Si: the Si(001) surface with 2 N, 1 O and 1 H added, and 1 Si removed, structure a4f394 was studied in DFT-r2SCAN, where its energy relative to the initial configuration equals -1.83 eV.